First-principles data

HSE06 gives Mg₇CuO₈ (P4/mmm) (remark: doubtful) a calculated band gap of 1.0 eV. LAK predicts that Ca₂AuCu₄As₃ (P4̄m2) (remark: doubtful: it includes the strain energy of another functional's geometry) has a formation energy of -0.5 eV/atom. GW (G0W0@PBEsol) gives SiCl₂F₃I (Cmce) a calculated smallest direct gap of 5.153 eV. evGW0@r2SCAN gives K₂S₃ (Cmc2₁) a calculated band gap of 3.4 eV.